Computed values

We ran r2SCAN on hexagonal intermetallic Mg2AuAl3 (P63/mmc, hexagonal) and found that its theoretical density is 5.11 g/cm³, its decomposition energy (negative if stable) is 10 meV per atom and its DOS at the Fermi level is 0.25 per eV per atom.
We ran r²SCAN+rVV10 on monoclinic Cs3AlGe2O7 (C2/c, monoclinic) and found that its theoretical density is 4.54 g/cm³, its decomposition energy (negative if stable) is -24 meV per atom and its cohesive energy is 4.91 eV/atom.
We ran r2SCAN on orthorhombic lithium palladium gallium germanide (LiPdGaGe) (Pbam, orthorhombic) and found that its theoretical density is 6.71 g/cm³, its decomposition energy (negative if stable) is 72 meV per atom, its cohesive energy is 3.52 eV/atom and its DOS at the Fermi level is 0.28 per eV per atom.
We ran r2SCAN on rhombohedral potassium scandium diphosphate (R3m, rhombohedral) and found that its theoretical density is 2.61 g/cm³, its decomposition energy (negative if stable) is 39 meV per atom and its cohesive energy is 5.70 eV/atom.
When tetragonal protactinium hydride (PaH2) (I4/mmm, tetragonal) is calculated with r2SCAN, the theoretical density is 11.37 g/cm³, the decomposition energy (negative if stable) is 66 meV per atom, the cohesive energy is 3.98 eV/atom and the DOS at the Fermi level is 0.85 per eV per atom.
When rhombohedral CuZn4PS3 (R3m, rhombohedral) is calculated with r2SCAN, the theoretical density is 4.48 g/cm³, the decomposition energy (negative if stable) is 37 meV per atom and the cohesive energy is 3.14 eV/atom.
We ran r2SCAN on trigonal BaAlSiH (P3m1, trigonal) and found that its theoretical density is 3.79 g/cm³, its decomposition energy (negative if stable) is -75 meV per atom and its cohesive energy is 3.70 eV/atom.
When monoclinic vanadium dioxyfluoride (Cc, monoclinic) is calculated with r2SCAN, the theoretical density is 3.44 g/cm³, the decomposition energy (negative if stable) is -7 meV per atom and the cohesive energy is 5.45 eV/atom.